{"formula": "C15H13NO5", "sg": "P1", "xc": "r²SCAN+rVV10", "me* [m₀]": 21.00}
{"formula": "In5GaS6", "sg": "P2_1/m", "xc": "DFT-r2SCAN", "me* [m₀]": 0.38}
{"formula": "RbNaSO4", "sg": "P2_1/m", "xc": "DFT-r2SCAN", "me* [m₀]": 0.51}
{"formula": "Ca2ZnMoN4", "sg": "Pmn2_1", "xc": "DFT-r2SCAN", "me* [m₀]": 2.30}
{"formula": "Tl2SnClF5", "sg": "I4mm", "xc": "r²SCAN+rVV10", "me* [m₀]": 0.66}
{"formula": "ErCuW2O8", "sg": "P-1", "xc": "DFT-r2SCAN", "me* [m₀]": 1.80}
{"formula": "Ba2ZnBi2", "sg": "Cmc2_1", "xc": "r²SCAN+rVV10", "me* [m₀]": 0.11}
{"formula": "Gd5Mo2O12", "sg": "P1", "xc": "r²SCAN+U", "me* [m₀]": 6.20}
{"formula": "RbAgTeCl6", "sg": "P312", "xc": "r²SCAN+rVV10", "me* [m₀]": 2.00}
{"formula": "Nd(HSeO3)(SeO3)·2H2O", "sg": "P212121", "xc": "r²SCAN+rVV10", "me* [m₀]": 4.00}
{"formula": "LaCo2PaO6", "sg": "R-3", "xc": "r²SCAN+U", "me* [m₀]": 8.40}
{"formula": "K4Rh3IrS8", "sg": "R-3m", "xc": "DFT-r2SCAN", "me* [m₀]": 0.51}
{"formula": "Cs2RbIrO6", "sg": "Fm-3m", "xc": "DFT-r2SCAN", "me* [m₀]": 1.50}
{"formula": "KCd2IO6", "sg": "R3", "xc": "DFT-r2SCAN", "me* [m₀]": 0.34}
{"formula": "Na10Co4O9", "sg": "P-1", "xc": "r²SCAN+U", "me* [m₀]": 0.66}
{"formula": "LiAgNpBr6", "sg": "P-31c", "xc": "r²SCAN+rVV10", "me* [m₀]": 18.00}